Computed values

ordered Hg0.5Zn0.5C2N2S2 (P1), Te_S, substitution level 1/8 by HSE06 (remark: doubtful: it includes the strain energy of another functional's geometry) → substitution energy E_sub 0.58 eV
WSc(0 0 1) surface (P4/nmm), d_slab = 7.5 Å by HSE06 → work function Φ 2.97 eV
Mg6TiO8 (Fm-3m), Ga substituting for Mg, 16.7% Ga by HSE06 → theoretical maximum bandgap in the neighbourhood of the Fermi energy 3.095 eV, theoretical gap between the highest occupied and lowest unoccupied levels 1.177 eV, total spin magnetic moment of the cell 1 μB, maximum local spin moment 0.840 μB
TiZrTe3 (P21/m) by PET-MAD-S 1.6 (machine-learned potential) → isotropic shear modulus μ (Hill approximation) 25.28 GPa, Hill-averaged Young's modulus 62.96 GPa, Poisson's ratio νH in the Hill approximation 0.245, polycrystalline longitudinal sound velocity 3.429 km s⁻¹, transverse acoustic velocity vT in polycrystalline form 1.993 km s⁻¹, elastic-constant Debye temperature TD 218.8 K
Ag2LaSrGe2 (P-3m1), neutral H_i, pure-element reservoirs, 24-atom supercell by HSE06 (remark: doubtful: it includes the strain energy of another functional's geometry) → E_f -0.35 eV
Rh4PdAl5 (P4/mmm), (110) surface, 4.2 Å film by PBEsol → work function Φ 4.90 eV
Zr8N2O(0 1 0) surface (C2/m), d_slab = 7.6 Å by r2SCAN → N(E) within ~0.2 eV of EF 0.715 states/eV per atom
Ba2SnPbRh2Ge4 (Amm2) by PET-OMat-S (machine-learned potential) → volume per atom 24.1 Å³ per atom
NbV4In (F-43m), neutral Nb-on-In antisite, 24-atom cell by LDA → N(E) within ~0.4 eV of EF 1.199 states/eV per atom
NiAs-type AlAs (P63/mmc), Ge substituting for Al, 1 in 24 by HSE06 → N(E) within ~0.4 eV of EF 0.166 states/eV per atom
GaKPo2(1 0 0) surface (I4/mcm), d_slab = 8.7 Å by HSE06 → surface energy γ 0.16 J/m^2
RhSb (Pnma) by HSE06 → theoretical energy gap 0.00 eV
GaRh2Mn(1 1 0) surface (Fm-3m), d_slab = 8.4 Å by PBEsol → N(E) within ~0.2 eV of EF 0.884 states/eV per atom, spin polarisation near the Fermi level 47.76 %, maximum local spin moment 3.775 μB
AuTlThSeS2 (Cmcm) by PET-OMat-S (machine-learned potential) → volume per atom 28.2 Å³ per atom
CuFeO3 (R-3), neutral Vac_O, 40-atom supercell by HSE06 (remark: not the ground state) → theoretical maximum bandgap in the neighbourhood of the Fermi energy 0.827 eV, theoretical gap between the highest occupied and lowest unoccupied levels 0.827 eV, total spin magnetic moment of the cell 26 μB, maximum local spin moment 3.258 μB
RhRuHf2 (Fm-3m) by r2SCAN+rVV10+SOC → formation energy per atom -0.86 eV per atom
Ti4CrN4 (I4/m) by r2SCAN → volume per atom 10.2 Å³ per atom
Zn2Ni6N(1 1 1) surface (Fm-3m), d_slab = 4.2 Å by HSE06 → work function Φ 5.23 eV
Pd2Sc2Ge (C2/c) by AM05 (remark: doubtful: it includes the strain energy of another functional's geometry) → formation energy per atom -0.90 eV per atom
SrSnZnSb2 (Cmc21) by MACE-MPA-0 (machine-learned potential) → isotropic shear modulus μ (Hill approximation) 17.02 GPa, Hill-averaged Young's modulus 44.25 GPa, highest phonon frequency at q = 0 for the cell used in the calculation 138.0 cm⁻¹, Poisson's ratio νH in the Hill approximation 0.300, polycrystalline longitudinal sound velocity 3.227 km s⁻¹, transverse acoustic velocity vT in polycrystalline form 1.725 km s⁻¹
Ti4AgC3 (P63/mmc), Au substituting for Ag, 25% Au by HSE06 → N(E) within ~0.4 eV of EF 0.309 states/eV per atom
La3Y2, (10-11) film, about 9 Å thick ({733} on the underlying cubic axes) by PBEsol → length of lattice vector a 3.602 Å, length of lattice vector b 29.31 Å, average nearest-neighbor distance 3.442 Å, separation of the outermost nuclei along the surface normal 8.261 Å
B8 BaO, Lu_Ba, substitution level 1/18 by HSE06+SOC (remark: doubtful: the k-mesh, or the interpolation on it, may be too coarse) → theoretical maximum bandgap in the neighbourhood of the Fermi energy 3.474 eV [experiment: undoped BaO (rocksalt, Fm-3m): band gap 4.0 eV]
MoNb6TaC4 (P3m1), neutral N_i, 48-atom supercell by r2SCAN+SOC → N(E) within ~0.4 eV of EF 0.363 states/eV per atom
Hf2Se3Te (Pm), Cl substituting for Se (site 2 of 3), 1 in 12 by r2SCAN+D3(BJ) → theoretical maximum bandgap in the neighbourhood of the Fermi energy 0.276 eV, theoretical gap between the highest occupied and lowest unoccupied levels 0.000 eV
Hf4CN3 (C2/m) by HSE06 → N(E) within ~0.4 eV of EF 0.224 states/eV per atom
Pd4MgSr2Si3 (P-4m2) by MS0 → N(E) within ~0.4 eV of EF 0.498 states/eV per atom
BiPt2Se3 (R-3m), Pb_Bi, substitution level 1/4 by OFR2 → N(E) within ~0.4 eV of EF 0.425 states/eV per atom
Cu3Ni(11-20) surface (P-6m2), d_slab = 7.5 Å by PBEsol → magnetic moment per atom 0.09 μB per atom
Ti6As2O (C2/m) by MACE-MPA-0 (machine-learned potential) → formation energy per atom -1.15 eV per atom
NiMgN(1 1 0) surface (P4/mmm), d_slab = 11.0 Å by r2SCAN (remark: doubtful) → work function Φ 4.11 eV
TaBaO3 (Pm-3m) by HSE06 → N(E) within ~0.4 eV of EF 0.200 states/eV per atom